Q: What does HSE06-D3(BJ)//r2SCAN+rVV10 with a CCSD(T) cluster correction give for the etch step (*O)3TiF + HF(g) + H2O(g) → (*O)2TiF2···*OH + H2O(g) (HF adding across the Ti-O back bond, with H2O as the proton's relay; Ti in place of the reacting Si atom) on α-cristobalite SiO2(101) surface with 4.9 single silanols/nm² (1.63 nm² cell) (remark: not checked against measurements; a lower adsorbed state, with the proton already passed, may exist)?
A: The ΔE_ads of the co-adsorbed reactant pair (negative if favorable) is -1.38 eV.

Task: estimate the rev-vdW-DF2//r2SCAN+rVV10 result for the etch step (*O)(*Si)(*SiH)SiF + HF(g) + H2O(g) → (*Si)(*SiH)SiF2···*OH + H2O(g) (HF adding across the Si-O back bond, with H2O as the proton's relay; O inserted in one of its back bonds) on H/Si(100)-(2×1) with H-Si-Si-H dimers (1.18 nm² cell) (remark: not checked against measurements).
Answer: ΔE_ads of the co-adsorbed reactant pair (negative if favorable) -0.86 eV, E(separated products) − E(separated reactants) 0.34 eV, net energy change from separated reactants to separated products at the best site located 0.13 eV and relative energy of the adsorbed product state (separated reactants = 0) -0.39 eV